rev-vdW-DF2 gives adsorbed CH<sub>3</sub>Cl on Al/Ni-terminated NiAl(110) a nearest surface Al distance from adsorbate Cl of 2.83 Å, a C-H bond length of the adsorbed species of 1.09 Å and a C-Cl bond length of the adsorbed species of 1.80 Å. rev-vdW-DF2 predicts that Ta(CH<sub>3</sub>)<sub>3</sub>Cl<sub>2</sub> on the Al-terminated (110) surface of Al<sub>3</sub>Ta (remark: an adsorbed state has a lower form, perhaps behind a barrier) has a nearest surface Al distance from adsorbate Cl of 2.65 Å, a longest tantalum-carbon bond length in the adsorbate of 2.15 Å and a longest tantalum-chlorine bond length in the adsorbate of 2.42 Å. rev-vdW-DF2 predicts that Al(CH3)2Cl2 adsorbed on Al-terminated Al3Ti(110) has a nearest surface Al distance from adsorbate Cl of 2.42 Å, an Al-C bond length of the adsorbed species of 1.95 Å and an Al-Cl bond length of the adsorbed species of 2.31 Å. r²SCAN+rVV10 predicts that SiMe3Cl adsorbed on amorphous Al2O3 with 7.2 F per nm² (adsorbed without dissociation, 0.90/nm²) (remark: one small patch, and a learned potential made the glass; the surface is metastable, as it has a lower form) has a minimum Cl-Al distance between adsorbate Cl and surface Al of 2.46 Å, a largest-magnitude change in Si-Cl bond length on adsorption (signed) of 0.096 Å and a largest-magnitude change in Si-C bond length on adsorption (signed) of -0.015 Å.